Computed values

amorphous InGaZnO4 (cooled at 3 K/ps), O atom (bonded to 2 In and 1 Ga; to 2 In and 2 Ga without the defect; 3.31 Å from the defect) at an O vacancy (charge +2; the missing O was bonded to 1 In, 1 Ga and 2 Zn; nearest metals Zn at 1.8 Å, Zn at 1.8 Å, Ga at 2.7 Å, In at 3.0 Å and Zn at 3.0 Å) by r2SCAN (remark: not checked against measurements; a learned potential made the glass; includes a lasting rearrangement of the glass; without the cell's charged background, about 0.2 eV higher per unit of positive charge; with the core hole its sign may differ) → initial-state O 1s binding-energy shift (relative to its element's mean in the defect-free film) -0.50 eV, initial-state O 1s binding-energy shift (relative to the same atom without the defect) -0.24 eV